Simulation summary

Within PBEsol ΔSCF on HSE06 geometries, an As atom (bonded to 1 Ga at 2.45 Å, 1 Al at 2.59 Å and 1 In at 2.67 Å; 2.3 Å from the defect's centre; 0.8 Å into the In0.5Ga0.5As from the interface) at an As dangling bond (backed by one Al, one Ga and one In) with added OH (charge -2; 0.1 Å into the In0.5Ga0.5As from the interface) in a stack of Al2O3/In0.5Ga0.5As(001) stack (As-terminated substrate) (remark: atoms' shifts narrowly missed their lab check; one small model of the interface; the alloy is an ordered stand-in; the passivant doesn't stay bonded at the defect; the defect has rebonded away from its first site) is found to have a XPS binding-energy shift of As 3d from the same atom's defect-free value of -1.39 eV, an initial-state component of the As 3d CLS vs. the same atom in the defect-free cell of -1.08 eV and a final-state term of ΔEB(As 3d) relative to the same atom in the defect-free model of -0.31 eV. The Be-Si pair (Be_B–Si_B) in cubic boron monoarsenide (charge 0, atom: As with 2 B at 2.04 Å, 1 Be at 2.13 Å and 1 Si at 2.26 Å, 2.1 Å from the defect) was studied in HSE06 ΔSCF on r2SCAN geometries (remark: such values missed their lab check; one k-point can split like atoms by about 0.3 eV), where its ΔEB(As 3d) relative to the perfect crystal equals -0.36 eV.